compound, symmetry, case, functional, volume [Å³ per atom]
Hf2Ir2Co2InGa, P-4m2, +2% biaxial strain in the (001) plane, r2SCAN, 16
In₂MgN₄Si, "I-42m, tetragonal", +0.8% isotropic strain within the (001) plane, PBEsol, 13
AlBiGaN, "Pmn2₁, orthorhombic", -, rev-vdW-DF2, 20
Cu₂La₃, "I4/mmm, tetragonal", -, MS1, 26
VCo4Si5, P3m1, -, MACE-MPA-0 (machine-learned potential), 13
AgPt₆Sc, "P4/mmm, tetragonal", +1.6% isotropic strain within the (001) plane, PBEsol, 16
InNi₃, "Pm-3m, cubic", non-spin-polarized, PBEsol, 12
STe₅Ti₄, "C2/m, monoclinic", -, r2SCAN, 24